Simulation summary

With r2SCAN with HSE06 band edges, we obtain for the point defect P_i in zinc-blende AlAs (remark: a lower state may be missing; the guest may have taken a host atom's site; a further charge may be stable) a maximum stable charge state, q_max of 1 e.